Computed values

transition-state theory on RPBE with PBEsol's prefactor run on individual Mn adatom at the Hf(0001) B-step with triangular microfacets (remark: the same calculation in r2SCAN+rVV10 missed its lab check on barriers; functionals disagree on its spin) finished: single-path rate of terrace migration by hopping at 25 °C = 4.7e+10 s⁻¹
transition-state theory on RPBE with PBEsol's prefactor run on individual Ag adatom at the Pt(111) B-step with triangular microfacets (remark: the same calculation in r2SCAN+rVV10 missed its lab check on barriers; the program warned about an electronic state) finished: single-path rate of terrace migration by hopping at 25 °C = 4.7e+10 s⁻¹